crystal, symmetry, method, E_form [eV/atom]
CuMnSI, "I2₁2₁2₁, #24", hybrid DFT (HSE06), -0.72
Y₃Sc₅O₁₂, "Pm, #6", DFT (r2SCAN), -3.82
ilmenite-type MnSnO3, R-3, r2SCAN+U, -1.98
V₃SbH, "Ama2, #40", DFT (r2SCAN), -0.25
Lu₂YFe₃Al₃, "R3̄m, #166", DFT (r2SCAN), -0.30
SrGaSnH, P3m1, DFT (r2SCAN), -0.56
Ba2CoMoO6, Fm-3m, DFT (r2SCAN), -2.51
Co2BeSi, Fm-3m, DFT-PBEsol, -0.67